First-principles data

Cs3LaSc2S6 in Cm by WC (remark: doubtful) => directionally averaged hole effective mass (harmonic mean) 0.697 mₑ
Li<sub>2</sub>ZnSiTe<sub>4</sub> in I-42m, No. 121 by BLYP+D3(BJ)-ATM => directionally averaged hole effective mass (harmonic mean) 0.363 mₑ, Hill shear modulus 14.08 GPa, isotropic Young's modulus in the Voigt–Reuss–Hill (VRH) scheme 37.45 GPa, elastic modulus C<sub>11</sub> 50.98 GPa, elastic modulus C<sub>12</sub> 34.79 GPa
LaTaN<sub>2</sub>O in Pmc2<sub>1</sub>, No. 26 by r2SCAN+rVV10 => directionally averaged hole effective mass (harmonic mean) 1.370 mₑ
AlB<sub>5</sub>Sb<sub>5</sub>As in Pm, No. 6 by r2SCAN+D3(BJ) => directionally averaged hole effective mass (harmonic mean) 0.206 mₑ